Computed values

trigonal Cu2InScO4 (copper indium scandium oxide) (P-3m1), neutral missing copper atom (V_Cu), 32-atom supercell; PBEsol; average outward breathing displacement of the defect's nearest neighbours 0.090 angstrom; greatest distance moved by any host atom 0.155 angstrom
trigonal InAlN2 (indium aluminum nitride) (P3m1), neutral missing indium atom (V_In) (site 3 of 3), 36-atom supercell; PBEsol; average outward breathing displacement of the defect's nearest neighbours 0.088 angstrom; greatest distance moved by any host atom 0.238 angstrom
rhombohedral Li2MgMn3O8 (lithium magnesium manganese oxide) (R-3m), neutral missing oxygen atom (V_O) (next to 1 Li and 3 Mn), 28-atom supercell; PBEsol; average outward breathing displacement of the defect's nearest neighbours 0.287 angstrom; greatest distance moved by any host atom 1.046 angstrom
IrO2 (Cmmm), neutral O vacancy (site 2 of 2), under +1% of biaxial strain in the (110) plane, 24-atom cell; PBEsol; average outward breathing displacement of the defect's nearest neighbours -0.060 angstrom; greatest distance moved by any host atom 0.068 angstrom
Al8P3As5 (Cm), neutral As-on-Al antisite (site 1 of 8), 32-atom cell; PBE; average outward breathing displacement of the defect's nearest neighbours 0.135 angstrom; greatest distance moved by any host atom 0.171 angstrom
hexagonal Ge5Si (P63mc), neutral missing germanium atom (V_Ge) (site 1 of 5), 36-atom supercell; PBE; average outward breathing displacement of the defect's nearest neighbours -0.396 angstrom; greatest distance moved by any host atom 0.416 angstrom
trigonal CdHgZn2S4 (cadmium mercury zinc sulfide) (P3m1), neutral zinc antisite on the cadmium site (Zn_Cd), 32-atom supercell; PBEsol; average outward breathing displacement of the defect's nearest neighbours -0.146 angstrom; greatest distance moved by any host atom 0.206 angstrom
Mo4STe7 (P3m1), neutral Mo vacancy (site 4 of 4), 36-atom cell; rev-vdW-DF2; average outward breathing displacement of the defect's nearest neighbours 0.063 angstrom; greatest distance moved by any host atom 0.205 angstrom